First-principles data

We ran PET-OMat-S (machine-learned potential) on the (001) surface of RuO2 [Pa-3] (4.8 Å film) and found that its surface energy per unit area is 1.38 J m⁻². We ran GGA-PBEsol on the (11-20) surface of K4ZnAs2 [R-3m] (14.2 Å film) and found that its ionisation energy is 2.89 eV. We ran GGA-PBEsol on the V_{O}[0] defect (4-fold site) in ferroelectric orthorhombic ZrO2 (periodic cell with 24 atoms) and found that its mean outward displacement of first-shell atoms from the defect site is 0.003 Å and its maximum host-atom displacement is 0.083 Å. When the (0001) face of GeSb2Te4 [R-3m] (12.9 Å slab) is calculated with PET-MAD-S 1.6 (machine-learned potential), the surface energy per unit area is 0.41 J m⁻². We ran GGA-PBE on ordered Ta0.5Nb0.5N [Imm2] and found that its formation enthalpy is -1.23 eV per atom. We ran GGA-PBE on Rb4MoSe4 (rubidium molybdenum selenide) [P-43m] and found that its volume per atom is 38.4 Å³ per atom. We ran HSE06@PBE on Si2GeO6 [C2] and found that its calculated band gap is 6.47 eV. When Cu3BrI2 [Imm2] is calculated with GGA-PBE, the lowest optical phonon frequency at Γ (imaginary shown as negative) is 42.20 1/cm.